Computed values

Q: What does DFT (PBE) give for monoclinic Ga2Al2NSb3 [Pm, no. 6]?
A: The ΔHf is -0.1 eV/atom.

Q: What does PW91 give for wurtzite GaP (uniaxially strained by +2.4% along [11-20], zero transverse strain)?
A: The orientationally averaged effective hole mass (harmonic average) is 0.249 m0.
When unstrained GaP (F-43m) is measured, the hole mass is 0.6 m_e (single value).

Q: What does DFT (PBE) give for CdSiCS [P3m1] (remark: without LO-TO splitting)?
A: The highest optical phonon frequency at Γ is 616 cm^-1.

Task: estimate the r2SCAN meta-GGA result for tetragonal YIn4N5 [I4/m, no. 87] (under biaxial strain of +1.5% in the (001) plane, other dimensions fixed).
Answer: electron band mass 0.11 m0

Q: What does PBE+D3(BJ) give for triclinic In4P3Cl3 [P-1, no. 2] (ε_biax = -2% in the (001) plane)?
A: The calculated energy gap is 0.0 eV.

Task: estimate the r2SCAN meta-GGA result for rhombohedral ZrSn3S8 [R-3m, no. 166].
Answer: ΔHf -0.8 eV/atom

Q: What does rSCAN give for a nanosheet of MoSSe (biaxial strain ε∥ = +2%)?
A: The ionization potential (IP) is 5.8 eV.

Q: What does DFT (PBE) give for VP2O7 [P21]?
A: The min. P–1NN distance is 1.519 Å and the maximum first-shell bond length around phosphorus is 1.619 Å.

Q: What does r2SCAN meta-GGA give for orthorhombic Nb2O5 [Pbam, no. 55]?
A: The relative energy vs. the I4/mmm polymorph is -70.62 meV atom⁻¹.

Q: What does DFT (PBEsol) give for trigonal TaNbCN [P3m1, no. 156] (uniaxial strain ε = +0.75% along [0001])?
A: The average transverse strain is -0.326 %.

Task: estimate the DFT (PBEsol) result for hexagonal ErSi2 (under biaxial strain of -3% in the (0001) plane, other dimensions fixed).
Answer: avg. NN distance rNN 2.486 Å, min. Si–1NN distance 2.254 Å and maximum first-shell bond length around silicon 2.254 Å

Q: What does Stillinger-Weber (force field) give for CdZnSe2 [R3m] (+4.5% biaxial strain in the (0001) plane) (remark: without LO-TO splitting)?
A: The highest optical phonon frequency at Γ is 298 cm^-1.

Q: What does r2SCAN meta-GGA give for InAlAs2 [Amm2] (remark: doubtful)?
A: The density of states within about 0.2 eV of the Fermi energy is 0.501 states/eV per atom and the average Fermi velocity is 6.178 10⁵ m/s.

Task: estimate the SevenNet-0 (machine-learned potential) result for tetragonal Pb2HfNbO6 [P4/mmm, no. 123] (uniaxial strain ε = -3% along [100]).
Answer: strain energy 10.83 meV atom⁻¹ and tension-positive uniaxial stress -8.502 GPa

Q: What does DFT (PBE) give for a nanosheet of CoNiBr4 (biaxial strain ε∥ = +0.75%)?
A: The work function Φ is 6.0 eV.

Task: estimate the PBE+D3(BJ) result for trigonal HfSnSe4 [P-3m1, no. 164] (ε_biax = +1.6% in the (0001) plane).
Answer: calculated direct band gap 1.017 eV